Computed values

With HSEsol, we obtain for PtNi5 [P-6m2] (ε_biax = +1.5% in the (0001) plane) a calculated band-gap energy of 0.00 eV.

With optB86b-vdW, we obtain for Na3AgAu2C6 [C2/m] an average volume per atom of 18.0 A^3/atom.